KNbO₅Ti (Pnma)
functional: the Bethe-Salpeter equation (on r2SCAN's bands)
Eb^BSE (lowest singlet exciton): 0.912 eV
ΔEST: 34.3 meV
offset above S1 of the lowest singlet exciton that is not optically dark: 4 meV